Computed values

Crystal & Case & Functional & Remark & Result \\
\hline
a-InGaZnO$_4$ obtained at a quenching rate of 3 K ps⁻¹ & hydroxyl's O at interstitial H (charge +1) & LAK ΔSCF on r²SCAN geometries & a learned potential made the glass; without the cell's charged background, about 0.2 eV higher per unit of positive charge; some sites include a lasting rearrangement of the glass & ΔE$_B$(O 1s) relative to the O average in the defect-free film (mean of 33 sites) 1.39 eV; XPS binding-energy shift of O 1s from the oxygen average in the defect-free film (lowest value among 33 sites) 0.85 eV; O 1s core-level shift (CLS) from the mean O 1s BE of the defect-free film, maximum across 33 sites 1.93 eV; mean O 1s binding energy of the 3 sites bound to 2 In minus that of all O atoms in the defect-free film 1.26 eV; O 1s core-level binding energy shift relative to the O average in the defect-free film, averaged over the 5 sites bonded to 2 In and 1 Zn 1.67 eV; O 1s core-level binding energy shift relative to the O average in the defect-free film, averaged over the 4 sites bonded to 1 In and 1 Ga 1.20 eV \\
amorphous InGa$_3$Zn$_2$O$_8$ capped with amorphous Al$_2$O$_3$ & O atom (bonded to 4 Al at 1.87 to 2.25 Å; 2.5 Å into the amorphous Al2O3 from the interface) in a stack & r²SCAN ΔSCF on HSE06 geometries & atoms' shifts narrowly missed their lab check; one small model of the interface & ΔBE(O 1s) vs. the amorphous Al$_2$O$_3$ interior mean 0.96 eV \\
non-crystalline HfO$_2$ on top of a single WS$_2$ monolayer & O atom (bonded to 3 Hf at 2.04 to 2.23 Å; 4.4 Å from the defect's centre; 6.6 Å into the amorphous HfO2 from the interface) at an O vacancy (charge +2; 5.2 Å into the amorphous HfO2 from the interface) in a stack & PBEsol ΔSCF on HSE06+D3(BJ) geometries & atoms' shifts narrowly missed their lab check; one small model of the interface; includes a wider rearrangement of the stack & O 1s binding energy shift with respect to the same atom without the defect 0.75 eV; initial-state contribution to the O 1s core-level shift relative to the same atom without the defect 0.74 eV; final-state term of ΔE$_B$(O 1s) relative to the same atom in the defect-free model 0.01 eV \\
amorphous multicomponent oxide with In, Ga and Zn cations in a mole ratio of 1:2:1 & O atom (neighbours Ga at 1.88 Å (which has 4 O), Ga at 1.94 Å (5 O), Ga at 1.96 Å (4 O); 3.22 Å from the defect) at an O vacancy holding one H (charge +1; as H on metal; the missing O was bonded to 1 In and 2 Ga; nearest metals Ga at 1.8 Å, Ga at 2.2 Å, In at 3.3 Å, In at 3.4 Å and Ga at 3.5 Å) & LAK ΔSCF on r²SCAN geometries & not checked against measurements; a learned potential made the glass; without the cell's charged background, about 0.2 eV higher per unit of positive charge & O 1s binding energy relative to the average for oxygen in the defect-free film 0.81 eV \\
a-InGaO (In:Ga = 1:5) & O atom (neighbours Ga at 1.83 Å (which has 4 O), Ga at 1.89 Å (4 O), Ga at 2.14 Å (5 O); 1.45 Å from the defect) at an O vacancy (charge +2; the missing O was bonded to 1 In and 2 Ga; nearest metals Ga at 1.7 Å, Ga at 2.3 Å, In at 2.5 Å, Ga at 3.0 Å and Ga at 3.2 Å) & HSE06 ΔSCF on r²SCAN geometries & not checked against measurements; a learned potential made the glass; without the cell's charged background, about 0.2 eV higher per unit of positive charge & O 1s binding energy relative to the average for oxygen in the defect-free film 0.02 eV \\
Ru(0001) with a quarter monolayer of atomic oxygen adsorbed at hcp hollows in a (2×2) arrangement & O atom (bonded to C, and to Ru of the surface; one of 3 alike) of intact adsorbed Cr(CO)6, θ = 0.99 nm⁻² & RPBE ΔSCF on r²SCAN+rVV10 geometries & not checked against measurements; at best metastable, as a reacted form is lower & O 1s BE shift (after adding the work function of the surface without adsorbates, reference: O attached to C in Cr(CO)$_6$ vapor) -3.55 eV \\
amorphous multicomponent oxide with In, Ga and Zn cations in a mole ratio of 1:4:1 & O atom (neighbours Ga at 1.89 Å (which has 5 O), Ga at 1.97 Å (5 O), Zn at 2.03 Å (4 O), In at 2.29 Å (5 O); 3.65 Å from the defect) at interstitial H (charge -1; as H on metal; nearest metals Ga at 1.8 Å, In at 1.9 Å, Ga at 2.2 Å, Ga at 3.2 Å and Ga at 3.3 Å) & HSE06 ΔSCF on r²SCAN geometries & not checked against measurements; a learned potential made the glass; usually not the lowest form at this charge; includes a lasting rearrangement of the glass; without the cell's charged background, about 0.2 eV higher per unit of positive charge & O 1s binding energy relative to the average for oxygen in the defect-free film -0.70 eV \\
amorphous SiO$_2$ capped with amorphous HfO$_2$ & O atom (bonded to 3 Hf at 2.01 to 2.10 Å; 3.1 Å from the defect's centre; 2.7 Å into the amorphous HfO2 from the interface) at an O vacancy with added 2 H (charge -2; 1.1 Å into the amorphous HfO2 from the interface) in a stack & HSE06 ΔSCF & atoms' shifts narrowly missed their lab check; one small model of the interface & O 1s binding energy shift with respect to the same atom without the defect -0.78 eV \\